Computed values

DD-RSH-CAM gives a Be substitutional in diamond (C) a d_NN(Be–C) at q = -2 of 1.64 angstrom and a magnitude of the Be displacement from its lattice site for defect charge -2 of 0.00 angstrom.